DFT results

With r²SCAN, we obtain for layered hexagonal (held flat) Al0.75Sc0.25N with Be on 6.25% of the cation sites and compensating vacancies on 2.08% of the N sites (stress-free, one quasi-random Al33Sc12Be3N47 cell) (remark: not checked against measurements) an energy relative to the wurtzite phase of 130.7 meV per formula unit.
Calculations on calcium and zirconium co-doped AlN, hexagonal BN-like polymorph with planarity enforced, 12.5% and 12.5% of cation sites respectively (stress-free, one quasi-random Al36Ca6Zr6N48 cell) with LDA (remark: not checked against measurements) yield an energy relative to the wurtzite phase of 122.9 meV per formula unit.